Calculated properties

| Crystal | Case | Theory | Remark | Shortest S-Ti bond length between adsorbate and surface [Å] |
|---|---|---|---|---|
| H₂S on clean TiN(100) | adsorbed without dissociation, 0.86/nm² | rev-vdW-DF2 | the program warned about an electronic state | 2.70 |
| H₂S on clean TiC(100) | adsorbed without dissociation, 0.82/nm² | rev-vdW-DF2 | at best metastable, as a reacted form is lower in r2SCAN+rVV10 | 2.72 |